DFT results

| formula | symmetry | case | theory | remark | result |
|---|---|---|---|---|---|
| an adlayer of NO on Ni/Si-terminated NiSi(010) (axes b < a < c) | - | 1.16 nm² cell | rev-vdW-DF2 | - | Φ(θ = 5.2 nm⁻²) 5.66 eV; average Bader charge per adsorbate at a coverage of 5.2 nm⁻² -1.60 e; Φ(θ = 6.9 nm⁻²) 5.42 eV; average Bader charge per adsorbate at a coverage of 6.9 nm⁻² -1.23 e |
| ferroelectric orthorhombic HfO2 | - | complex of a H interstitial and a H interstitial, charge +1, spin 1/2, about C1 symmetry, nucleus: O with 1 H at 1.04 Å and 3 Hf at 2.11 to 2.32 Å, 1.04 Å from the atom with the most spin | r²SCAN on HSE06 geometries | this charge is never the stable one; the electron may be partly the host's own; in a test radical the isotropic part was over 25% off the all-electron value | ¹⁷O isotropic hyperfine coupling constant -111 MHz; anisotropic part b of the ¹⁷O hyperfine interaction (A∥ = a_iso + 2b) -15.5 MHz |
| transition state in the aqueous oxidation of the Ge-H bond of GeH(GeH3)2-H (a cluster model of germanium) by H2O2 | - | 2 further explicit waters, etchant at 1 mol/L, one-step oxidation; at this point: Ge-O forms, H-O forms, Ge-H breaks, O-O breaks and 3 H transfers | ωB97M-V/SMD//B3LYP-D4 | probably too high, as this functional overestimates saddles with a long O-O bond | Wiberg bond order between the central Ge and the leaving H 0.61; net atomic charge of the germanium centre from intrinsic atomic orbitals 0.19 e; IAO partial charge of the leaving hydrogen atom 0.05 e; forming-bond Ge–O Wiberg index 0.13 |
| Co | P63/mmc, no. 194 | H interstitial, ferromagnetic phase, H at its ground-state site, 6 Co in its first shell | RPBE | rough, from a coarse k-mesh | V_rel 1.8 Å³ |
| H-terminated Si(100)-(2×1), one H per surface dimer atom | - | reaction pyridine → C5H5N* (in which the surface's Si-Si bond parts), 1.18 nm² slab cell, gas phase at 10 Pa | transition-state theory on HSE06-D3(BJ)//r²SCAN+rVV10 | r2SCAN+rVV10 missed its lab check on sticking probabilities; the product can fall back, so it assumes a further step that takes 1 s | log10 of the net rate per site in s⁻¹ at 150 °C, ignoring competing reactions -11.8; log10 of the net rate per site in s⁻¹ at 250 °C, ignoring competing reactions -12.1; log10 of the net rate per site in s⁻¹ at 350 °C, ignoring competing reactions -12.3; log10 of the net rate per site in s⁻¹ at 450 °C, ignoring competing reactions -12.4 |
| ZrB2 | P6/mmm, no. 191 | Ni substitutional on Zr | PBEsol on r²SCAN geometries | not checked against measurements; may not be converged with the cell's size | solution energy of Ni relative to bulk Ni and bulk Zr 4.71 eV |
| clean Mo(110) | - | N atom (bonded to 2 C and Si, and to Mo of the surface) of intact adsorbed SiH3(NiPr2), surface coverage 0.89 nm⁻² | RPBE ΔSCF on r²SCAN+rVV10 geometries | not checked against measurements; at best metastable, as a reacted form is lower | chemical shift of the nitrogen 1s binding energy relative to nitrogen bound to 2 C and Si in SiH3(NiPr2) vapour, after adding the work function that the surface has before adsorption -0.49 eV |
| amorphous TiO2 with 4.1 OH per nm² | - | reaction O-H* + HfCpCl3 → O-Hf(C5H5)Cl2* + HCl (HfCpCl3 = trichloro(cyclopentadienyl)hafnium), 1.46 nm² cell, gas at 10 Pa | transition-state theory on r²SCAN+rVV10 | not checked against measurements; one patch of a glass that a learned potential made; with estimated vibrations | Arrhenius activation energy for desorption of the gaseous product at 250 °C 0.51 eV; base-10 logarithm of the Arrhenius A factor for release of the gaseous product from the surface, in s⁻¹, at 250 °C 16.0; log10 of the rate coefficient for desorption of the gaseous product in s⁻¹ at 250 °C 11.1 |
| RuF(ads) on Si-precovered Ru(0001) with an Si areal density of 15.7 × 10^14 cm⁻² | - | simulation cell of 1.02 nm² in the surface plane | RPBE//rev-vdW-DF2 | the same calculation in rev-vdW-DF2 missed its lab check on clean surfaces; the layer is metastable | formation energy referenced to solid Ru and gas-phase HF and H2 -0.67 eV; adsorption energy relative to that on the clean surface (positive = destabilized) -0.94 eV |
| gas-phase dissociative ionization e⁻ + Htfac → CH3C(O)CHC(CF2)OH⁺ + F + 2 e⁻ | - | parent molecule: trifluoroacetylacetone (enol) | r²SCAN-D4//ωB97X-D3(BJ) | - | reaction threshold energy from thermochemistry at 0 K 12.76 eV |
| non-crystalline Si3N4 with 4.3 surface NH2 and 4.3 surface NH per square nanometer | - | reaction [CH3O3S]* + HfCl4 → Cl* + [CH3O3S]HfCl3 at a full inhibitor layer of methanesulfonic acid (bound by MeSO3H + NH2* → CH3SO3* + NH3; 3.4 per nm²), less one molecule per cell,, 1.16 nm² slab cell, gas phase at 10 Pa | transition-state theory on HSE06-D3(BJ)//r²SCAN+rVV10 | not checked against measurements; its edge-sharing tetrahedra may be unusually reactive; one patch of a glass that a learned potential made; the slab has a lower form; with estimated vibrations | log10 of the net rate per site in s⁻¹ at 150 °C, ignoring competing reactions -10.3; log10 of the net rate per site in s⁻¹ at 250 °C, ignoring competing reactions -6.6; log10 of the net rate per site in s⁻¹ at 350 °C, ignoring competing reactions -5.7 |
| bare TiN(100) | - | 1,2,4-triazole adsorbed, 1.16 nm² cell | optB88-vdW//r²SCAN+rVV10 | not checked against measurements | ΔE_ads for the molecularly adsorbed state (negative = stable) -1.11 eV |